When Ba$_3$Ga$_5$ [P6$_3$/mmc] is calculated with r²SCAN+SOC, the density of states within about 0.4 eV of the Fermi energy is 0.406 states/eV per atom. When Au$_5$Cu$_3$ [Cmmm] is calculated with MS-PBEl, the density of states within about 0.4 eV of the Fermi energy is 0.301 states/eV per atom. We ran BEEF-vdW on Ag substituting for Ti (site 2 of 3) in Ti3WAl2C2 [P3m1] (1 in 12) and found that its density of states within about 0.4 eV of the Fermi energy is 0.470 states/eV per atom. When a Cu substitutional on Ir ($\mathrm{Cu_{Ir}}$) in tetragonal VIr (1 out of 16) is calculated with HSE06 (remark: doubtful: the cells may differ in a second way, such as a distortion that only some of them made, so their differences needn't come from the stated change), the density of states within about 0.4 eV of the Fermi energy is 0.562 states/eV per atom.